Simulation summary

crystal; case; functional; remark; Bader atomic charge of the O atom taking part in the reaction, at the transition state [e]; Bader atomic charge of the Mo atom taking part in the reaction, at the transition state [e]
methylated amorphous SiO2 (a model of SiOCH), with 2.8 Si-CH3 and 1.4 OH per nm², carrying the product of O-H* + Mo(MeCp)(CO)2(NO) → O-Mo(CO)2(NO)* + MeCpH; reaction Mo(CO)2(NO)* + H2 → MoH(CO)2(NO)* + H* (with that H on an atom that held the fragment), 1.45 nm² cell; r²SCAN+rVV10; "one patch of a glass that a learned potential made; the slab may have a lower form"; -1.48; 1.59